Formula; Symmetry; Case; Functional; Remark; Result
W6NbTa; P4/mmm, No. 123; substitutional Hf impurity at the Ta site, site fraction 1/4; WC; doubtful: it includes the strain energy of another functional's geometry; ΔE_sub 0.4 eV
MgNiSi; P4/nmm; -; r2SCAN+rVV10; -; density of states within about 0.4 eV of the Fermi energy 0.511 states/eV per atom
Pt8In; I4/mmm; -; HISS; -; cell volume per atom 15 Å^3/atom
CuNbHfSi2; C2/m, No. 12; substitutional Ta impurity at the Nb site, site fraction 1/6; SOGGA; -; density of states within about 0.4 eV of the Fermi energy 0.288 states/eV per atom
Na2SrO2; P-3m1; Y substituting for Sr, 1 in 6; PET-OMat-S (machine-learned potential); -; ΔE_sub -0.8 eV
Zn2HgSSe2; Cm, No. 8; (010) surface, film 6.0 angstroms in thickness; HSE06 hybrid DFT; -; E_vac − E_CBM 3.8 eV
Au9Sn; C2/m; (100) surface, 4.7 Å film; DFT-LDA; -; density of states within about 0.2 eV of the Fermi energy 0.245 states/eV per atom
Cu2LaSb2S2O4; Fmmm, No. 69; substitutional Zn impurity at the Cu site, site fraction 1/6; rVV10; -; density of states within about 0.4 eV of the Fermi energy 0.332 states/eV per atom
Ga3Ni4Mg; R-3m, No. 166; (10-10) surface, film 3.6 angstroms in thickness; DFT-LDA; -; density of states within about 0.2 eV of the Fermi energy 0.533 states/eV per atom
Zn5S2Te3; I-4m2, No. 119; (100) surface, film 6.2 angstroms in thickness; DFT (PBEsol); doubtful: the cells may differ in a second way, such as a distortion that only some of them made, so their differences needn't come from the stated change; E_vac − E_CBM 3.8 eV
CuNi5; P4/mmm, No. 123; (101) surface, film 7.2 angstroms in thickness; r2SCAN meta-GGA; -; net magnetization 0.6 μB/atom
Sb3Se2S; P1, No. 1; -; HSE06+D3(BJ); doubtful: it includes the strain energy of another functional's geometry; excess enthalpy over a mechanical mixture of Imm2 SbSe and Imm2 SbS 4.084 meV per atom